DFT results

HISS run on O at an interstitial site in amorphous In-Ga-Zn oxide (In:Ga:Zn = 3:1:1 at. ratio), at a site where it rests at charge 0 as a peroxide ion, with O bonded to Ga at 1.89 Å, In at 2.23 Å, and O bonded to Zn at 2.03 Å, In at 2.24 Å, Fermi level at the conduction band minimum, against ½O2 (remark: a learned potential made the glass; not checked against measurements, and a related check on crystals missed; a single hole may be bound too weakly; one site in one model) finished: formation energy (charge -1) = 0.33 eV
r2SCAN on HSE06 geometries run on α-GaN, copper atom occupying a gallium lattice site (CuGa), charge 0, spin 1, about Cs symmetry, nucleus: Ga with 4 N at 1.94 to 1.96 Å, 3.18 Å from the atom with the most spin (remark: the isotropic part lacks core polarization; in a test radical the isotropic part was over 25% off the all-electron value) finished: isotropic ⁶⁹Ga hyperfine coupling a = -20.9 MHz, axial ⁶⁹Ga hyperfine coupling b (A∥ = a + 2b) = 1.48 MHz
DFT (r2SCAN) run on amorphous In-Ga-Zn oxide (In:Ga:Zn = 1:4:1), Ga atom (bonded to 4 O; 2.46 Å from the defect) at interstitial H (charge -1; as a hydroxyl; nearest metals Ga at 2.4 Å, Ga at 2.4 Å, Ga at 2.5 Å, In at 2.7 Å and In at 2.9 Å) (remark: not checked against measurements; a learned potential made the glass; metals trap two of the electrons, and in HSE06 such forms are almost never as stable as charge +1; includes a lasting rearrangement of the glass; without the cell's charged background, about 0.2 eV higher per unit of positive charge; with the core hole its sign may differ) finished: initial-state Ga 1s binding-energy shift (relative to its element's mean in the defect-free film) = 0.15 eV, initial-state Ga 1s binding-energy shift (relative to the same atom without the defect) = -0.01 eV
PBEsol ΔSCF on r2SCAN+rVV10 geometries run on pristine InP (110) facet, surface In atom (bonded to 3 P, and to O of the adsorbate; 0.5 Å below the adsorbate-free surface's top heavy atom) beside intact adsorbed acetylacetone (enol), coverage 0.68 per nm² (remark: its lab check passed, but had no case like this; its calibration, in a metal, may not carry over) finished: core-level In 3d5/2 binding energy (from the vacuum level of the adsorbate-free surface, calibrated to one measured line) = 449.27 eV
r2SCAN+rVV10 run on amorphous SiO2, reaction Si-O + HF → Si-F + H-O of one molecule with one Si-O bond, at one 1.65 Å bond picked for a low product, with the attacked Si bonded to 4 O, and the leaving O to 2 Si at an angle of 157° to the bond, in the product (remark: a learned potential made the glass) finished: distance from the attacked Si to the leaving O = 3.02 Å, distance from the attacked Si to the molecule's F = 1.59 Å, distance from the molecule's F to the transferred H = 2.16 Å, distance from the leaving O to the transferred H = 0.97 Å
DFT (r2SCAN) run on amorphous In-Ga-Zn oxide (In:Ga:Zn = 3:1:2), O atom (bonded to 3 In and 1 Ga; 2.97 Å from the defect) at an O vacancy holding one H (charge -1; as H on metal; the missing O was bonded to 3 In; nearest metals In at 1.5 Å, In at 2.2 Å, Ga at 2.5 Å, In at 2.7 Å and In at 3.5 Å) (remark: such values missed their lab check; a learned potential made the glass; it may ionize in a larger cell; metals trap two of the electrons, and in HSE06 such forms are almost never as stable as charge +1; includes a lasting rearrangement of the glass) finished: quadrupole coupling C_Q of ¹⁷O = 2.63 MHz, field-gradient asymmetry η = 0.33
r2SCAN+rVV10 run on silicon (100) surface in the 2×1 reconstruction with one chlorine atom bonded to each dimer atom, surface Si atom (bonded to 4 Si and Cl; 2.9 Å below the adsorbate-free surface's top heavy atom) beside intact adsorbed 1,3-dimethylimidazol-2-ylidene, coverage 0.85 per nm² (remark: a bond of the surface opens) finished: shortest bond length Si-Si = 2.35 Å, longest bond length Si-Si = 2.50 Å, bond length Si-Cl = 2.45 Å
r2SCAN+rVV10 run on H-containing amorphous SiBCN (8 at.% H, simulated as Si28B24N54C8H10), reaction B-N + H2O → B-OH + H-N of one molecule with one B-N bond, at one 1.46 Å bond picked for a low transition state, with the attacked B bonded to 2 N and 1 C, and the leaving N to 1 B and 2 Si at angles of 109° and 114° to the bond, at the transition state (remark: the glass is a bond-switching model; the attacked bond doesn't fully break) finished: imaginary wavenumber with the rest of the glass held still = 1259 cm-1, distance from the attacked B to the leaving N = 1.61 Å, distance from the attacked B to the molecule's O = 1.63 Å, distance from the molecule's O to the transferred H = 1.20 Å, distance from the leaving N to the transferred H = 1.34 Å
r2SCAN+SOC + Boltzmann transport with a constant relaxation time run on Mo2BC (Cmcm), r2SCAN structure, axes c < a < b (remark: the same calculation in r2SCAN missed its lab check on Hall coefficients for a constant mean free path; the lattice has imaginary phonons at 295 K in one or more functionals; so anisotropic that a polycrystal's value can lie far from the mean) finished: ordinary weak-field Hall coefficient at 295 K (negative if electron-like) (field along a) = -1.94 ×10⁻¹⁰ m³/C, ordinary weak-field Hall coefficient at 295 K (negative if electron-like) (field along b) = -1.37 ×10⁻¹⁰ m³/C, ordinary weak-field Hall coefficient at 295 K (negative if electron-like) (field along c) = -2.77 ×10⁻¹⁰ m³/C, ordinary weak-field Hall coefficient at 295 K (negative if electron-like) (averaged over directions) = -2.03 ×10⁻¹⁰ m³/C
r2SCAN + Boltzmann transport with a constant relaxation time run on Nb5Ga4 (P63/mcm), r2SCAN structure (remark: this method missed its lab check on Hall coefficients for a constant mean free path; the mean Hall coefficient's sign depends on the scattering that is assumed) finished: ordinary weak-field Hall coefficient at 295 K (negative if electron-like) (field along a) = 3.58 ×10⁻¹⁰ m³/C, ordinary weak-field Hall coefficient at 295 K (negative if electron-like) (field along c) = -10.8 ×10⁻¹⁰ m³/C, ordinary weak-field Hall coefficient at 295 K (negative if electron-like) (averaged over directions) = -1.22 ×10⁻¹⁰ m³/C
DFT (LDA) run on polar orthorhombic (Pca21) HfO2, (001) film at -2% biaxial strain, uniform polarization reversal with the polar and spacer layers swapping roles (remark: the same calculation in r2SCAN+rVV10 missed its lab check; real films switch at far lower fields) finished: intrinsic coercive field from the path's steepest slope (forward) = 20.1 MV/cm, intrinsic coercive field from the path's steepest slope (backward) = 20.1 MV/cm
vdW-DF2 run on HfBr4 on clean Mo(110), coverage 0.89 per nm², intact (remark: the same calculation in r2SCAN+rVV10 missed its lab check; partly dissociated, with a bond stretched by over 18%) finished: adsorption energy (negative if bound) = -2.05 eV
ωB97X-D3(BJ) run on abstraction reaction WF6 + CH3 → WF5 + CH3F in the gas phase finished: Hirshfeld charge on the W in the first product = 0.94 e, C-F distance (new bond in the second product) = 1.39 Å, C-F Mayer bond order (new bond in the second product) = 0.86, Hirshfeld charge on the C in the second product = -0.01 e
HSE06 ΔSCF on r2SCAN geometries run on amorphous InGaZnO4 of low density (5.24 g/cm³), random atom, defect-free (remark: not checked against measurements; a learned potential made the glass) finished: core-level O 1s binding-energy shift (relative to its element's mean in the defect-free film, mean over 64 sites) = 0.03 eV, core-level O 1s binding-energy shift (relative to its element's mean in the defect-free film, lowest of 64 sites) = -0.81 eV, core-level O 1s binding-energy shift (relative to its element's mean in the defect-free film, highest of 64 sites) = 0.85 eV, scatter (1σ) of the core-level O 1s binding-energy shift (over 64 sites) = 0.42 eV, core-level O 1s binding-energy shift (relative to its element's mean in the defect-free film, mean over the 6 sites where it's bonded to 2 Ga and 1 Zn) = 0.19 eV, core-level O 1s binding-energy shift (relative to its element's mean in the defect-free film, mean over the 3 sites where it's bonded to 3 Ga) = 0.60 eV
ωB97X-D3(BJ) run on saddle point for WCl5 + Si(OH)(CH3)(OSiH3)2 → W(OSi(CH3)(OSiH3)2)Cl4 + HCl on the gas-phase potential energy surface, doublet path; second reactant: a molecular model of a silanol beside a methyl; surface modeled: a low-k organosilicate finished: H-Cl distance (forming bond) = 1.49 Å, H-Cl Mayer bond order (forming bond) = 0.60
DFT (r2SCAN) run on amorphous indium gallium zinc oxide with an atomic ratio of In:Ga:Zn = 1:1:2, Zn atom (bonded to 4 O; 3.85 Å from the defect) at an O vacancy holding two H (charge +2; as one H on metal and a hydroxyl; the missing O was bonded to 1 In and 3 Zn; nearest metals Zn at 2.0 Å, Zn at 2.0 Å, In at 2.1 Å, Zn at 2.4 Å and Zn at 3.6 Å) (remark: not checked against measurements; a learned potential made the glass; without the cell's charged background, about 0.2 eV higher per unit of positive charge; with the core hole its sign may differ) finished: initial-state Zn 1s binding-energy shift (relative to its element's mean in the defect-free film) = 0.01 eV, initial-state Zn 1s binding-energy shift (relative to the same atom without the defect) = 0.07 eV
transition-state theory on HSE06-D3(BJ)//r2SCAN+rVV10 run on β-Si3N4(0001), surface coverage 6.0 NH2 nm⁻² and 6.0 NH nm⁻², reaction N-H* + Si2Cl6 → N-Si(SiCl3)Cl2* + HCl (first ligand exchange; SiCl3 = trichlorosilyl), 1.50 nm² cell (remark: r2SCAN+rVV10 missed its lab check on barriers) finished: log10 of the rate constant of crossing the barrier in s⁻¹ (from the adsorbed state, 300 °C) = 7.7, log10 of the rate constant of crossing the barrier in s⁻¹ (from the adsorbed state, 400 °C) = 8.5
r2SCAN-D4//PBE0-D3(BJ) run on the gas-phase reaction P(OEt)3 + H2O → P(OH)(OEt)2 + EtOH (remark: not checked against measurements; the barrier from the reactants' complex may be much higher) finished: activation enthalpy at 298 K (one step, from separated reactants) = 138.1 kJ/mol
scalar-relativistic Hartree-Fock run on O–Rb pair (neutral atoms, isolated), lowest electronic state found, head-on collision, by centre-of-mass energy (remark: not checked against measurements) finished: distance of closest approach (at 1000 eV) = 0.4248 Å, distance of closest approach (at 3000 eV) = 0.275 Å
rev-vdW-DF2 run on the reaction CH3C(O)CHCHCHCH* + O* → CH2C(O)CHCHCHCH* + OH* on Ir(211) (remark: this method missed its lab check; the barrier may be too low, as DFT didn't follow the whole path) finished: activation barrier from the separately adsorbed reactants = 1.20 eV
scalar-relativistic r2SCAN run on an isolated pair of neutral Ru and Os atoms, lowest electronic state found, spin-unrestricted finished: net number of unpaired spins (1.8 Å apart) = 2, net number of unpaired spins (2 Å apart) = 4
r2SCAN+rVV10 on rescaled r2SCAN geometries run on NiSi (Pnma), Cl_i diffusion, at rest Cl takes a site of Si and pushes that atom out (remark: not checked against measurements; the small cell strains the interstitial, raising its energy; the small cell strains the saddle, raising its energy; an unconverged hop may be higher; a lower path may have been missed; reaching this path from the most stable site may cost more) finished: migration barrier for diffusion within the (001) plane (without zero-point energy) = 1.66 eV, migration barrier for diffusion within the (001) plane (with zero-point energy from r2SCAN) = 1.67 eV
transition-state theory on r2SCAN+rVV10 run on amorphous Al2O3 with 7.2 OH/nm², reaction AlMe3 → AlMe2* + Me* (AlMe3 = trimethylaluminium) at a full inhibitor layer of aniline (bound by aniline + OH* → C6H6N* + H2O; 4.5 per nm²), less one molecule per cell,, 1.11 nm² cell, gas at 10 Pa (remark: not checked against measurements; one patch of a glass that a learned potential made; the product can fall back, so it assumes a further step that takes 1 s; the slab has a lower form; with estimated vibrations) finished: log10 of the net rate per site in s⁻¹, ignoring competing reactions (150 °C) = -2.2, log10 of the net rate per site in s⁻¹, ignoring competing reactions (250 °C) = -4.7, log10 of the net rate per site in s⁻¹, ignoring competing reactions (350 °C) = -6.4
DLPNO-CCSD(T)/CBS//B3LYP-D4 plus ωB97M-V/SMD solvation run on silicon nitride wet-etch step in which water, aided by NH3, cleaves the Si-N bond of the model cluster Si(OH)3-NH2 in aqueous solution, 3 further explicit waters, etchant at 1 mol/L, associative path (remark: this method missed its lab check; the change with temperature is unreliable; ωB97M-V's Si-N barriers are far below those from measured etch rates) finished: log10 of the Eyring rate per bond in s⁻¹ (80 °C, 1 mol/L of etchant) = 4.0